Computed values

At the r²SCAN level, a Si dangling bond (backed by two Si and one O) near the interface of SiO2 on Si(001) (1.2 Å into the Si from interface 1, total charge +1, reaction: Si-H + H in a bond of the channel → bare Si + H2) (remark: one path at one site in one model; the reactants have a lower arrangement; the same calculation in HSE06 missed its lab check) shows a relative energy of the initial configuration (zero: isolated neutral dangling bond + gaseous H2 + hole at the top of the Si valence band) of -0.45 eV.